{"formula": "ordered Hf0.8Zr0.2C", "sg": "I4/m, No. 87", "case": "dilute limit of Ca doping", "xc": "DFT-r2SCAN", "heat of solution of Ca [eV]": 2.31, "heat of solution of Ca at saturation [eV]": 2.78, "change of volume by one atom of Ca [Å³]": 5.4}
{"formula": "Hf6C2N3", "sg": "P-31m, No. 162", "case": "dilute limit of Ca doping", "xc": "DFT-r2SCAN", "heat of solution of Ca [eV]": 2.66, "heat of solution of Ca at saturation [eV]": 2.66, "change of volume by one atom of Ca [Å³]": 4.8}
{"formula": "Zr6Ga2C", "sg": "P21/c, No. 14", "case": "dilute limit of Ca doping", "xc": "DFT-r2SCAN", "heat of solution of Ca [eV]": 1.31, "heat of solution of Ca at saturation [eV]": 1.31, "change of volume by one atom of Ca [Å³]": 7.8}
{"formula": "MgZr2N", "sg": "R-3m, No. 166", "case": "dilute limit of Ca doping", "xc": "DFT-r2SCAN", "heat of solution of Ca [eV]": 0.66, "heat of solution of Ca at saturation [eV]": 1.05, "change of volume by one atom of Ca [Å³]": 4.9}